Simulation summary

Within PBEsol, nickel monosilicide (space group Pnma) (MnP-type phase, cell edges b < a < c, uniaxial strain ⊥ (010), laterally clamped) (remark: not well converged with the k-mesh, so an early peak may not be real) is found to have a true stress at 1.2% tensile strain of 2.93 GPa, a true stress at 3% tensile strain of 7.02 GPa, a true stress at 6% tensile strain of 13.3 GPa, a true stress at 9% tensile strain of 19.0 GPa and a true stress at 12% tensile strain of 23.6 GPa.
Within PBEsol, the band of the symmetric C-H stretch of CH3 bonded to three Ru (3 modes per cell) at the reacting site after the step AlMe2* → AlMe* + Me* (earlier: AlMe3 monomer dissociates at its bond to Me) on bare Ru(0001) (1.0 nm² cell) (remark: one Me had left the Al atom beforehand, which the equation doesn't show; the product may have lower forms) is found to have an average length of the stretching bonds of 1.134 angstrom.
an O vacancy with added H near the interface of monoclinic HfO$_2$(001) on amorphous SiO$_2$ (interface 1, 1.5 Å deep in the monoclinic HfO$_2$) was studied in r²SCAN (remark: one site in one model; the passivant doesn't stay bonded at the defect; the defect moves or rebonds away from this site; its depth differs with its charge; this method missed its lab check), where its r(O-H) at charge +3 equals 0.969 angstrom, its oxygen–hydrogen harmonic stretching wavenumber, charge state +3 equals 3727 cm⁻¹, its anharmonic O–H stretching frequency, charge state +3 equals 3563 cm⁻¹, its harmonic O–D stretching frequency, charge state +3 equals 2713 cm⁻¹ and its O-D local vibrational mode (LVM) frequency with anharmonic correction, charge state +3 equals 2625 cm⁻¹.
Within PBEsol on HSE06 geometries, a substitutional oxygen impurity at the nitrogen site adjacent to a substitutional oxygen impurity at the nitrogen site (O$_{N}$–O$_{N}$) in wurtzite aluminum nitride (space group P6$_3$mc) (charge -1, spin 1/2, about C1 symmetry, nucleus: Al with 4 N at 1.85 to 1.90 Å, 5.32 Å from the atom with the most spin) (remark: this charge is never the stable one; the isotropic part lacks core polarization) is found to have a ²⁷Al isotropic hyperfine coupling constant of 35.7 MHz and a ²⁷Al dipolar hyperfine coupling b (A$_∥$ = a$_{iso}$ + 2b) of 1.27 MHz.
A substitutional carbon impurity at the nitrogen site adjacent to a substitutional carbon impurity at the boron site (C$_{N}$–C$_{B}$) in h-boron nitride (at the measured lattice, charge -1, spin 1/2, about C2v symmetry, nucleus: B with 3 N at 1.42 to 1.45 Å, 4.35 Å from the atom with the most spin, mean of 2 alike) was studied in HSE06 (remark: in a test radical the isotropic part was over 25% off the all-electron value), where its ¹¹B Fermi contact term A$_{iso}$ equals 1.17 MHz and its ¹¹B anisotropic hyperfine constant b (A∥ = a + 2b) equals 1.17 MHz.
Within PBEsol on rescaled r2SCAN geometries, an argon interstitial (Ar$_{i}$) in zirconium nitride (space group Fm$\bar{3}$m) (most stable site: Ar substituting for N with the N atom pushed out, Ar with 4 N and 6 Zr neighbours, N atoms relaxed off their lattice sites, relative to gaseous Ar) (remark: not checked against measurements; the small cell strains the interstitial, raising its energy) is found to have a dissolution energy neglecting zero-point vibrations of 12.42 eV and a zero-point-corrected dissolution energy (zero-point term from r²SCAN) of 12.48 eV.
Within harmonic transition-state theory on rev-vdW-DF2, cleavage of SiH$_3$N(CH$_3$)$_2$* into SiH$_2$N(CH$_3$)$_2$* + H* on a NiSi$_2$(111) slab terminated by Si and pre-covered by 5.2 CH$_2$CHCH$_2$ per nm² (lateral cell area: 1.15 nm²) (remark: this method missed its lab check on clean surfaces' barriers; the surface itself rearranges; the layer has a lower arrangement that the search missed; the search may have missed a lower arrangement of the layer; the barrier may be too low, as DFT didn't follow the whole path; may be too fast, as any rise to the separated fragments isn't counted) is found to have a log10(k$_1$/s⁻¹), forward step, T = 200 °C of -8.6, a log10(k$_1$/s⁻¹), forward step, T = 300 °C of -5.0 and a log10(k$_1$/s⁻¹), forward step, T = 400 °C of -2.5.
bond scission in adsorbed SiHI$_2$ yielding SiI$_2$* + H* on the Si/Ti-terminated (131) plane of the C54 polymorph of TiSi$_2$ (Miller indices for a < b < c) was studied in r2SCAN+rVV10//rev-vdW-DF2 (remark: not checked against measurements), where its energy change of the surface reaction, each species adsorbed on its own equals 0.48 eV.